First-principles data

Calculations on a (110)-oriented surface of cubic gallium nitride (4.8 Å thin film) with HSE06@PBE yield an ionization potential (IP) of 6.4 eV. Experiment gives GaN (P63mc) an ionisation energy of 7.5 eV (p-type; sum of electron affinity and band gap).